First-principles data

Cd$_3$MgZn$_2$O$_6$ in P31m | PBEsol | elastic constant C$_{33}$ 195.6 GPa | elastic constant C$_{44}$ 20.56 GPa | Poisson's ratio (Voigt–Reuss–Hill average) 0.394 | v$_L$ (polycrystal) 5.015 km/s | transverse wave speed c$_T$ in a polycrystalline solid 2.095 km/s | Debye characteristic temperature from elastic data 293.8 K
SnSi7 in P-4m2 | PBEsol | elastic constant C$_{33}$ 138.2 GPa | elastic constant C$_{44}$ 63.12 GPa | Poisson's ratio (Voigt–Reuss–Hill average) 0.241 | empirical-model Hv 7.963 GPa | v$_L$ (polycrystal) 7.152 km/s | transverse wave speed c$_T$ in a polycrystalline solid 4.176 km/s
rhombohedral GeSe | PBEsol | elastic constant C$_{33}$ 54.31 GPa | elastic constant C$_{44}$ 37.59 GPa | Poisson's ratio (Voigt–Reuss–Hill average) 0.222 | v$_L$ (polycrystal) 4.015 km/s | transverse wave speed c$_T$ in a polycrystalline solid 2.401 km/s | Debye characteristic temperature from elastic data 279.7 K
LiRuN in P6$_3$mc | PBE | elastic constant C$_{33}$ 84.68 GPa | elastic constant C$_{44}$ 19.49 GPa | Poisson's ratio (Voigt–Reuss–Hill average) 0.356 | v$_L$ (polycrystal) 5.199 km/s | transverse wave speed c$_T$ in a polycrystalline solid 2.455 km/s | Debye characteristic temperature from elastic data 352.1 K